Simulation summary

| Crystal | Symmetry | Case | Theory | Remark | m_e* [m_0] |
|---|---|---|---|---|---|
| Zn4SSePoTe | I-4, no. 82 | - | r²SCAN | - | 0.10 |
| AuK2Br5 | I4mm, no. 107 | - | MS1 | doubtful | 0.58 |
| H3OBr | R3m | sheet, 2 layers | TASK | doubtful: the result may have an error that comes from the set-up or the analysis | 0.86 |
| In2MnHfTiS6 | C2 | - | mBEEF | - | 0.94 |